Simulation summary

Mg10GeBi in C2, at 4.5 GPa; PBEsol; average volume per atom 21 Å³/atom
Mn2FeCo in Pmmm, +0.5% biaxial strain in the (001) plane; PBE; D(E) averaged from about 0.2 eV below to about 0.2 eV above EF 1.244 states/eV per atom; ⟨vF⟩ 2.249 10⁵ m/s; spin polarization near the Fermi level 45.66 %; largest atomic spin magnetic moment 2.263 Bohr magnetons
L12 Fe₃Ge; r2SCAN; total magnetic moment per atom 1.9 μB per atom; vs experiment: saturation moment per atom 1.65 μB (cubic)
SnTiO₄ in P6₃; PBE+U; computed Eg (direct) 3.946 eV
Al₃PAs₂ in I-4m2; LDA; average volume per atom 22 Å³/atom
stannite-type copper cadmium tin selenide, (001) plane strained biaxially by +3%, remaining dimensions unchanged; CHGNet 0.3.0 (machine-learned potential); strain energy 12.72 meV/atom; average in-plane stress (σxx + σyy)/2 (tensile > 0) 2.530 GPa
CdMn₃Se₄ in P3m1; MACE-MPA-0 (machine-learned potential); E_f -0.5 eV atom⁻¹
Heusler Co₂MnSb in Fm-3m; r2SCAN; average volume per atom 13 Å³/atom
CdMn₂ZnSe₄ in Pm; PBE; a-axis length 7.178 Å; unit cell dimension b 4.178 Å; length of lattice vector c 7.243 Å; ρ_calc 4.891 g/cm³; avg. NN distance rNN 2.517 Å; β (conventional cell) 109.4 degrees
RhCuAl4 in I422; PET-OMat-S (machine-learned potential); average volume per atom 15 Å³/atom
ZrTi₂N₃ in P-3m1; LDA; average volume per atom 10 Å³/atom
delafossite CuRhO₂ in R-3m, +2.4% isotropic strain within the (0001) plane; PBE; lowest zone-center optical phonon frequency (negative if imaginary) 133.2 cm⁻¹
HfZr₅N₆ in C2/m, (100) plane strained biaxially by +2%, remaining dimensions unchanged; PET-OMAD-S (machine-learned potential); strain energy 15.80 meV/atom; average in-plane stress (σxx + σyy)/2 (tensile > 0) 10.35 GPa
Sc₄GaN₅ in I4/mmm; r2SCAN; lowest zone-center optical phonon frequency (negative if imaginary) -85.16 cm⁻¹
ilmenite-type LiNbO3 in R-3; PBEsol; ΔE relative to R-3c -3.64 meV/atom
PtNi₃Ge₂Si₂ in Pm, uniaxial strain ε = -0.5% along [010]; PBE; computed band gap 0.0 eV
BaSnTe2 in R-3m; HSE06@PBE; computed band gap 1.7 eV
TaWTe4 in P-6m2; LDA+SOC; D(E) averaged from about 0.2 eV below to about 0.2 eV above EF 0.515 states/eV per atom
wurtzite cadmium(II) telluride, +3% isotropic strain within the (0001) plane; Stillinger-Weber (force field); strain energy 10.63 meV/atom; average in-plane stress (σxx + σyy)/2 (tensile > 0) 1.599 GPa
TlInPAs in Pmm2; PBE; a-axis length 4.342 Å; unit cell dimension b 4.358 Å; length of lattice vector c 6.159 Å; ρ_calc 6.056 g/cm³; avg. NN distance rNN 2.637 Å
epsilon-Ag3Sn in Pmmn, +2.25% uniaxial strain along [100], other dimensions held; PBE; D(E) averaged from about 0.2 eV below to about 0.2 eV above EF 0.286 states/eV per atom; strain energy 3.024 meV/atom; stress along the uniaxial loading direction (positive for tension) 2.257 GPa
SrMg₂Bi₂ in P-3m1; PBE; ρ_calc 5.630 g/cm³; avg. NN distance rNN 3.065 Å; a-axis length 4.851 Å; length of lattice vector c 8.022 Å; average Bi-site bond length (4 nearest neighbors) 2.971 Å
SrTlV₂F₁₁ in I4/m; r2SCAN; total magnetic moment per atom 0.0 μB per atom
Cs2Zn3N2Te in P6/mmm; LDA; lowest zone-center optical phonon frequency (negative if imaginary) -48.59 cm⁻¹
Ta2Co3Si in P63/mmc; PBE; largest atomic spin magnetic moment 0.000 Bohr magnetons
Pb₂HfTiO₆ in Imm2; PBEsol; computed Eg (direct) 2.715 eV
CaC2-type lutetium dicarbide; PBEsol; lowest zone-center optical phonon frequency (negative if imaginary) 332.6 cm⁻¹
CsReN₂F₂ in C2/c, uniaxial strain ε = +2% along [100]; PBEsol; a-axis length 9.401 Å; unit cell dimension b 7.958 Å; length of lattice vector c 6.507 Å; ρ_calc 5.628 g/cm³; avg. NN distance rNN 2.014 Å; smallest first-neighbour distance of nitrogen 1.744 Å
NiCu₂Al in F-43m, at 6 GPa; PET-MAD-S 1.6 (machine-learned potential); average volume per atom 11 Å³/atom
Ba₂ZrSnO₆ in P4/mmm; PBEsol (remark: without LO-TO splitting); maximum zone-center phonon frequency (no LO-TO splitting) 704 cm⁻¹
MgZn₂O₃ in R3, +0.8% isotropic strain within the (0001) plane; PBEsol; harmonic average of the effective mass of holes over crystal directions 0.691 m_0; strain energy 0.849 meV/atom; average in-plane stress (σxx + σyy)/2 (tensile > 0) 1.580 GPa
PdNiGeSi in Pm, uniaxial strain ε = -3% along [100]; r2SCAN; D(E) averaged from about 0.4 eV below to about 0.4 eV above EF 0.281 states/eV per atom; strain energy 6.361 meV/atom; stress along the uniaxial loading direction (positive for tension) -4.700 GPa